Li3Sc4Pt4Si4 (P-43m) | r2SCAN | formation energy: -1.01 eV/atom
PtK$_{2}$O$_{3}$ (C2/m, no. 12), no spin | r2SCAN+rVV10 | formation energy: -1.17 eV/atom
LaKF$_{4}$ (P3, no. 143), no spin | PBE | formation energy: -3.70 eV/atom
VMn$_{6}$LaO$_{12}$ (R$\bar{3}$, no. 148) | r2SCAN | formation energy: -2.39 eV/atom
TeOF$_{2}$ (P2$_{1}$, no. 4) | r2SCAN+rVV10 | formation energy: -1.83 eV/atom
AlNa$_{3}$P$_{2}$ (Ibam, no. 72) | r2SCAN | formation energy: -0.66 eV/atom
CuPdFe (P3m1, no. 156) | r2SCAN | formation energy: 0.01 eV/atom
TaTiN$_{3}$ (Pnma, no. 62) | r2SCAN | formation energy: -1.33 eV/atom
InPd$_{5}$As (P4/mmm, no. 123) | r2SCAN | formation energy: -0.53 eV/atom
Fe$_{3}$Lu$_{4}$O$_{12}$ (C2/m, no. 12) | r2SCAN | formation energy: -2.72 eV/atom
TcCr$_{2}$Li$_{4}$O$_{7}$ (P1, no. 1) | r2SCAN+rVV10 | formation energy: -2.19 eV/atom
CrO (C2/m, no. 12) | r2SCAN+U | formation energy: -1.74 eV/atom